{"formula": "low-density a-InGaZnO4 model with ρ = 5.24 g·cm⁻³", "case": "Ga atom (with a share of the trapped electrons; neighbours O at 1.87, 1.89 and 1.92 Å; nearest metal Zn at 2.46 Å; 3.07 Å from the defect) at interstitial H (charge -1; as a hydroxyl; nearest metals Zn at 2.7 Å, In at 2.7 Å, Ga at 3.0 Å, Ga at 3.1 Å and In at 3.2 Å)", "xc": "LAK ΔSCF on r2SCAN geometries", "remark": "not checked against measurements; a learned potential made the glass; metals trap two of the electrons, and in HSE06 such forms are almost never as stable as charge +1; includes a lasting rearrangement of the glass; without the cell's charged background, about 0.2 eV higher per unit of positive charge", "core-level Ga 2p binding-energy shift (relative to its element's mean in the defect-free film) [eV]": -0.25}